DFT results

With r²SCAN, we obtain for Zr5Sn3N in P6_3/mcm a 11 component of the elastic stiffness tensor in Voigt notation of 231 GPa, a 12 component of the elastic stiffness tensor in Voigt notation of 86.5 GPa, a 13 component of the elastic stiffness tensor in Voigt notation of 66.2 GPa, a 33 component of the elastic stiffness tensor in Voigt notation of 240 GPa and a 44 component of the elastic stiffness tensor in Voigt notation of 71.4 GPa.
With r²SCAN, we obtain for La3CoSn in Pm-3m (remark: metallic, and in good metals electrons carry most of the heat) a B/G of 2.10, a longitudinal sound velocity of 3.58 km/s, a shear wave velocity of 1.93 km/s, a vm of 2.16 km/s, a Debye temperature (ΘD) of 208 K and a κph,min of 0.43 W/(m K).
Calculations on NdZn11 in I41/amd with r²SCAN yield a Nd 5d PDOS per atom integrated over occupied states of 3.3, a centroid of the occupied Nd 5d PDOS (EF = 0) of -2.43 eV, a Zn 3d PDOS per atom integrated over occupied states of 10 and a centroid of the occupied Zn 3d PDOS (EF = 0) of -8.02 eV.
With r²SCAN, we obtain for YPtAu2 in I4/mmm a shortest Au–Au bond length of 2.91 Å and a nearest-neighbour Y–Pt distance of 2.91 Å.
With r2SCAN+rVV10, we obtain for Y4InAsTe2 in P2/m a nearest-neighbour Y–As distance of 2.91 Å, a nearest-neighbour Y–In distance of 2.98 Å and a nearest-neighbour Y–Te distance of 3.08 Å.
Calculations on perovskite CaPdH3 in Pm-3m with r²SCAN yield an average net Bader charge per Ca atom of 1.47 e, an average net Bader charge per Pd atom of -0.38 e and an average net Bader charge per H atom of -0.36 e.
With r²SCAN, we obtain for antimony-121 Mössbauer spectra of skinnerite (Cu3SbS3) an average Mössbauer isomer shift (IS) referenced to InSb of -4.76 mm/s.
With r2SCAN+rVV10, we obtain for C22H24N4O4Zn in P-1 a shear modulus G of 5.9 GPa, a Young's modulus (Y) of 15.6 GPa, a Poisson's ratio σ of 0.32, a theoretical density of 1.55 g/cc, an inverse volume compressibility of 11.3 GPa and a universal anisotropy index (5G_V/GR + KV/KR − 6) of 7.8.
With r²SCAN, we obtain for ScAuGa5 in P4/mmm an unscreened Drude plasma frequency ħω_p of 6.01 eV, a lowest of the three principal unscreened plasma energies of 4.48 eV, a lowest-energy plasmon of 14.15 eV, a localised surface plasmon Q factor (−ε1/ε2) for 633 nm light of 0.32, a solar absorptance αs (opaque) of 30 % and a daylight transmittance of a 10 nm film of 16 %.
With r²SCAN, we obtain for Sr3Pt2Sn4 in C2/m an enthalpy of formation of -0.8 eV/atom.
With r2SCAN+rVV10 shifted to the HSE06 gap, we obtain for BaYBSe4 in P2_1/m a calculated absorption edge offset above Eg of 0.94 eV, a direct absorption edge (α = 10 μm⁻¹) of 3.69 eV, a 589 nm absorption coefficient due to k-conserving transitions of 0.00 per μm and an ideal solar cell efficiency for a 0.5 μm thick absorber with direct absorption only of 4.8 %.
Calculations on Hf3VGa2N2 in P3m1 with r²SCAN yield a Hf 5d PDOS per atom integrated over occupied states of 2.8, a centroid of the occupied Hf 5d PDOS (EF = 0) of -3.23 eV, a V 3d PDOS per atom integrated over occupied states of 3.7, a centroid of the occupied V 3d PDOS (EF = 0) of -2.18 eV, a Ga 4s PDOS per atom integrated over occupied states of 1.2 and a centroid of the occupied Ga 4s PDOS (EF = 0) of -6.45 eV.